Calculated properties

Task: estimate the transition-state theory on r2SCAN+rVV10 result for the reaction Si2H6(g) → SiH3* + SiH3* (dissociative adsorption; SiH3 goes to the Ge atom and SiH3 to the Si atom) at neighbouring atoms of two dimers in one row (bare Si and bare Ge) on Si(001)-(2×1) with all other surface sites capped by H (2.36 nm² cell) (remark: this method missed its lab check on barriers).
Answer: log₁₀ of the rate of crossing the barrier from the gas, per free site, in s⁻¹, at p = 1 Torr and T = 400 °C 2.1, log₁₀ of the rate of crossing the barrier from the gas, per free site, in s⁻¹, at p = 1 Torr and T = 600 °C 2.1, log₁₀ of the rate of crossing the barrier from the gas, per free site, in s⁻¹, at p = 1 Torr and T = 800 °C 2.1, log₁₀ of the rate of crossing the barrier from the gas, per free site, in s⁻¹, at p = 1 Torr and T = 1000 °C 2.1, log10 k (s⁻¹) for barrier crossing from the adsorbed state, 400 °C 9.5 and log10 k (s⁻¹) for barrier crossing from the adsorbed state, 600 °C 10.1

Q: What does transition-state theory on HSE06-D3(BJ)//r2SCAN+rVV10 with a ωB97M-V cluster correction give for the etch step (*O)SiF3 + PF5(g) → *OPF4 + SiF4(g) (PF5 breaking the last Si-O back bond; once the site has reacted with 2 HF) on SiO2 (amorphous, OH surface density 4.1/nm²) (at the Si that starts bonded to F at 1.56, F at 1.57, F at 1.57 and O at 1.60 Å, whose 1.60 Å bond breaks, 1.45 nm² cell) (remark: r2SCAN+rVV10 missed its lab check on barriers; one patch of a glass that a learned potential made; one site of one small amorphous model; the surface is metastable, as it has a lower form)?
A: The base-10 logarithm of the reaction rate in s⁻¹ per unoccupied site, starting from the gaseous reactant at 1 Torr and 25 °C is -16.8, the base-10 logarithm of the reaction rate in s⁻¹ per unoccupied site, starting from the gaseous reactant at 1 Torr and 250 °C is -9.8, the base-10 logarithm of the reaction rate in s⁻¹ per unoccupied site, starting from the gaseous reactant at 1 Torr and 600 °C is -6.0, the log₁₀ of the surface reaction rate constant k (s⁻¹) from the adsorbed state at 25 °C is -10.4, the log₁₀ of the surface reaction rate constant k (s⁻¹) from the adsorbed state at 250 °C is -1.3 and the log₁₀ of the surface reaction rate constant k (s⁻¹) from the adsorbed state at 600 °C is 3.5.